First-principles data

| Compound | Space group | System | Method | Remark | Result |
|---|---|---|---|---|---|
| ordered Ge0.5Si0.5O2 | #109 | -2% uniaxial strain along [110] | DFT (PBEsol) | - | calculated smallest direct gap 3.107 eV |
| α-ThSi2-type strontium disilicide | - | - | HSE06 hybrid DFT | - | density of states within about 0.2 eV of the Fermi level 0.258 states/eV per atom |
| AuGeIn2Sr | #107 | - | r2SCAN meta-GGA | - | lattice constant a 4.553 Å; lattice constant c 11.88 Å; density 7.916 g/cm³; mean distance to the nearest neighbour 2.813 Å |
| NiSe2 (nickel diselenide) | #164 | +2.4% biaxial strain in the (0001) plane, other dimensions held | PBEsol+DMFT | - | largest lasting moment of a d shell in the paramagnet 0.084 μB; largest instantaneous moment of a d shell 1.087 μB; mass enhancement of the quasiparticles 1.160 |
| BaAgSeF | P4/nmm | - | M06-SX | - | calculated smallest direct gap 2.402 eV |
| CuB2O4 (copper metaborate) | #15 | - | SCAN | not the ground state | largest spin moment on one atom 0.731 μB |
| Ge2IrLaPd | #119 | on the lattice of LaCoIrGe2 | r2SCAN meta-GGA | - | mean distance to the nearest neighbour 2.615 Å; mean distance from the Pd site to its 4 nearest neighbours 2.474 Å |
| GaGeSi2 | #8 | - | rMS-RPBEl | - | calculated band gap 0.00 eV |